First-principles data

Sc3AgGa5 intermetallic (space group P-62m, #189) by r2SCAN → ΔHf -0.58 eV atom⁻¹